First-principles data

## RuO(EtCp) adsorbed on Ru(0001)
rev-vdW-DF2 results
adsorbate net charge from Bader charge analysis: -0.47 e
ΔΦ upon adsorption (1 adsorbate per 1.02 nm²): -1.08 eV
largest harmonic frequency of the adsorbed species: 3153 1/cm